Calculated properties

compound  space group  theory  result
tetragonal CsVOF3  No. 99  r2SCAN+rVV10  ρ_calc 4.34 g cm⁻³; energy above the convex hull of competing phases 43 meV/atom; E_coh 4.97 eV atom⁻¹
monoclinic CsKLu2O4  No. 10  r2SCAN+rVV10  ρ_calc 7.44 g cm⁻³; E_coh 5.77 eV atom⁻¹
rhombohedral RbEuO2  No. 166  r2SCAN+rVV10  ρ_calc 6.32 g cm⁻³; energy above the convex hull of competing phases -156 meV/atom; E_coh 4.82 eV atom⁻¹
tetragonal LaRh2Sn2  No. 129  DFT-PBE  ρ_calc 8.69 g cm⁻³; energy above the convex hull of competing phases -27 meV/atom; E_coh 5.14 eV atom⁻¹; total DOS at the Fermi energy 0.70 per eV per atom
tetragonal LiNi2AlO4  No. 139  r2SCAN+U  ρ_calc 5.22 g cm⁻³
NiMnTeO6  P312  DFT-PBE  ρ_calc 5.78 g cm⁻³; energy above the convex hull of competing phases 28 meV/atom; E_coh 4.41 eV atom⁻¹
rhombohedral Li15Al2Si3  No. 160  DFT-PBE  ρ_calc 1.31 g cm⁻³; energy above the convex hull of competing phases 28 meV/atom; E_coh 2.43 eV atom⁻¹; total DOS at the Fermi energy 0.34 per eV per atom
Tl3OI  Pm-3m  r2SCAN+rVV10  ρ_calc 8.64 g cm⁻³; E_coh 2.74 eV atom⁻¹; total DOS at the Fermi energy 0.228 per eV per atom
Ba2Mn3Sb2Te2  P-4m2  DFT-r2SCAN  ρ_calc 5.57 g cm⁻³; energy above the convex hull of competing phases 78 meV/atom; E_coh 3.57 eV atom⁻¹
orthorhombic Rb2MnS2  No. 72  r2SCAN+rVV10  ρ_calc 3.36 g cm⁻³; energy above the convex hull of competing phases -38 meV/atom; E_coh 3.59 eV atom⁻¹
NaTi2Cl6  P-31m  rev-vdW-DF2  ρ_calc 2.73 g cm⁻³; energy above the convex hull of competing phases 59 meV/atom; total DOS at the Fermi energy 0.64 per eV per atom
PbCuF6  P-1  DFT-r2SCAN  ρ_calc 5.80 g cm⁻³; energy above the convex hull of competing phases -21 meV/atom; E_coh 3.49 eV atom⁻¹
cubic Cs3AgS  No. 221  DFT-PBE  ρ_calc 2.94 g cm⁻³; energy above the convex hull of competing phases 103 meV/atom; E_coh 2.06 eV atom⁻¹
cubic WF3  No. 221  r2SCAN+U+rVV10  ρ_calc 5.71 g cm⁻³
Ni6CuAl  P4/mmm  DFT-r2SCAN  ρ_calc 8.47 g cm⁻³; energy above the convex hull of competing phases 38 meV/atom; E_coh 4.60 eV atom⁻¹; total DOS at the Fermi energy 0.68 per eV per atom
tetragonal CaCo2Sb2  No. 129  DFT-PBE  ρ_calc 6.79 g cm⁻³; energy above the convex hull of competing phases 99 meV/atom; E_coh 3.79 eV atom⁻¹; total DOS at the Fermi energy 0.60 per eV per atom